Formula  Space group  Functional  Result  observed
BeEr6S5  C2/m, No. 12  r²SCAN  density ρ 7.88 g/cm^3; ΔE vs. competing phases -11 meV atom⁻¹; total density of states (TDOS) at E_F 0.28 per eV per atom  -
MAX-phase niobium gallium carbide  -  r²SCAN  density ρ 7.69 g/cm^3; ΔE vs. competing phases -16 meV atom⁻¹; E_coh 6.43 eV/atom; total density of states (TDOS) at E_F 0.43 per eV per atom  density = 7.73 g/cm³ (theoretical density from lattice parameters)